r²SCAN gives ScHfAl₄ [No. 216] a volume of 17.4 Å³ per atom.